Calculated properties

orthorhombic LaRhSi₂(001) slab in Cmcm, film thickness 6.3 Å | HSE12s+SOC | calculated band gap: 0.0 eV; vs experimental value: bulk LaRhSi2 (oC16 (CeNiSi2 type), Cmcm): band gap 0 eV (a metal, no gap)
alpha-strontium disilicide, As atom occupying a Si lattice site, 1 out of 16 | MS2 (remark: doubtful: it includes the strain energy of another functional's geometry) | substitution energy: -0.2 eV
monoclinic RbSbO₂(001) slab in C2/c, film thickness 4.7 Å | HSE12s+SOC | electron affinity: 1.5 eV
Nb4Mo in I4/m, (101) surface, 8.8 Å film | MACE-MPA-0 (machine-learned potential) | surface energy: 2.5 J/m2
rhombohedral ZrBrCl in R3m, free-standing 2D crystal, 1 ML | r²SCAN | hole mass (harmonic mean over directions): 0.451 m_e
Al in I4/mmm, Au substituting for Al, 1 in 36 | SevenNet-0 (machine-learned potential) | substitution energy: -0.6 eV
monoclinic W₄Ni₃(010) slab in Cm, film thickness 6.6 Å | HSE (remark: doubtful: the cell's symmetry or starting geometry may have kept it from a lower structure) | work function: 4.3 eV
monoclinic GaAl₂As₃ in Pm | PET-MAD-S 1.6 (machine-learned potential) | energy of formation: -0.6 eV/atom